Computed values

## Cs3ScICl5 (C2/c)
r2SCAN+rVV10 results
volume: 35.0 Å³ per atom

## NaLuO2 (I41/amd)
r2SCAN meta-GGA results
remark: without LO-TO splitting
top zone-centre optical mode: 439 cm-1

## Cu/Pd(100) grown at −2% strain, 405 K and 0.02 ML s⁻¹
DFT (PBE) results
terrace migration energy Em: 0.634 eV
step-down diffusion barrier: 0.487 eV

## CsRbCu4O3 (C2/m), spin-unpolarized
r2SCAN+rVV10 results
computed smallest direct band-gap energy Eg,dir: 1.24 eV

## SiSb (P63/mmc)
r2SCAN meta-GGA results
D_calc: 4.16 g/cm³
crystal binding energy relative to isolated atoms: 3.49 eV per atom

## Au on H-terminated 1-atomic-layer Si on GaP(110)
DFT (PBEsol) results
log10 of the midgap density of states: 13.70 per eV and cm²

## HfO2: monoclinic HfO2 with 1 O and 1 H added, in charge state +1, structure 46d064
Our DFT code (PBEsol) results
relative energy (starting structure = 0): 0.15 eV

## OsPtBe2 (Fm-3m)
r2SCAN meta-GGA results
volume: 11.0 Å³ per atom

## silicon–germanium with 10% germanium content, doped with gallium to 10^20.35 atoms/cm³ and tin to 10^20 atoms/cm³ and grown at 900 °C in a hydrogen ambient of 10^0 bar
VASP (PBEsol with hybrid band edges) results
log10 of the free hole concentration p in cm⁻³: 20.34
acceptor level above the valence band maximum: 0.0396 eV
supersaturation of the dopant: 0.356 eV

## Mg2P2O7 (P2_1/c)
r2SCAN meta-GGA results
D_calc: 3.18 g/cm³
crystal binding energy relative to isolated atoms: 5.50 eV per atom
experiment: Mg2P2O7 (monoclinic, P21/c): density = 3.058 g/cm³

## Cu–0.12% In with a grain size of 60 nm and Σ5(100) twist grain boundaries
DFT (PBE) results
Ea of the host metal in the covered GB: 1.04 eV
energy of the segregated relative to the unsegregated state: -0.752 eV

## SiC: 4H-SiC with 2 N and 1 O added, and 1 C and 1 Si removed, in charge state −1, structure fc7f30
Our DFT code (PBEsol) results
relative energy (starting structure = 0): -3.78 eV